Simulation summary

crystal; case; theory; remark; E_mix (reference: MoSeTe and MoSTe sheets of the same type) [meV atom⁻¹]
Mo3Se2STe3; sheet; PET-MAD-S 1.6 (machine-learned potential); doubtful: the cell and its end members may not have kept one structure; -5.208
Mo₄Se₃STe₄; freestanding sheet; GGA-PBEsol; doubtful: the cell and its end members may not have kept one structure; -2.085
Mo₂SeSTe₂; freestanding sheet; r²SCAN+rVV10; doubtful: the cell and its end members may not have kept one structure; -2.741